amorphous phase of In-Ga-Zn-O with 2:2:1 cation stoichiometry, O atom (bonded to 3 In; 3.27 Å from the defect) at interstitial H (charge -1; as a hydroxyl; nearest metals Zn at 2.4 Å, In at 2.7 Å, In at 2.8 Å, Ga at 2.9 Å and In at 3.1 Å); r2SCAN (remark: such values missed their lab check; a learned potential made the glass; metals trap two of the electrons, and in HSE06 such forms are almost never as stable as charge +1); C_Q (e²qQ/h) of ¹⁷O: 4.20 MHz; asymmetry parameter η of the electric field gradient tensor: 0.06
amorphous phase of In-Ga-Zn-O with 4:1:1 cation stoichiometry, O atom (bonded to 3 In and 1 Ga at 1.89 to 2.40 Å), defect-free, quenched sample 4; r2SCAN (remark: such values missed their lab check; a learned potential made the glass); C_Q (e²qQ/h) of ¹⁷O: -1.73 MHz; asymmetry parameter η of the electric field gradient tensor: 0.45